Calculated properties

1. SmMoO4Cl (space group No. 12): r2SCAN effective electron mass m*_e (∥ [10−1]) 1.2 m_0, b-axis electron effective mass 1.4 m_0, electron effective mass along an axis tilted 23 degrees from [101] 2.0 m_0
2. chromium germanium tritelluride (space group No. 36): r²SCAN+rVV10 calculated band gap in the presence of spin-orbit coupling 0.00 eV; vs expt.: CrGeTe3 (R-3): band gap 0.6 eV (indirect, approximate)
3. KNi(CO3)2 (space group No. 148): r²SCAN+U occupation n_3p per K atom 6.0, centroid of the occupied K 3p PDOS (E_F = 0) -11.44 eV, occupation n_3d per Ni atom 8.1, centroid of the occupied Ni 3d PDOS (E_F = 0) -2.88 eV, occupation n_2p per C atom 1.3, centroid of the occupied C 2p PDOS (E_F = 0) -6.37 eV
4. Cu6GaGe (space group No. 25): r2SCAN ρ × λ (worst axis) 10.4 ×10⁻¹⁶ Ω m²
5. K3AlO3 (space group C2/m): r2SCAN electron effective mass along an axis tilted 15 degrees from [101] 0.45 m_0, b-axis electron effective mass 0.47 m_0, electron effective mass along an axis tilted 11 degrees from [10−1] 0.49 m_0
6. Zn(NO3)2 (space group Pa-3): r2SCAN dE_g/dP -11.7 meV/GPa, calculated ∂E_g/∂(ln V) 0.58 eV, calculated volume deformation potential of the minimum direct band gap 0.47 eV, bulk modulus B 49.8 GPa
7. PtSi64 (space group No. 215): HSE06 calculated band gap in the presence of spin-orbit coupling 0.70 eV
8. CmP5 (space group P21/m): r²SCAN shifted to the HSE06 gap RI at 589 nm (along c) 3.66, index of refraction for 589 nm light polarized perpendicular to the bc-plane 3.96, refractive index along the b axis at 589 nm 3.96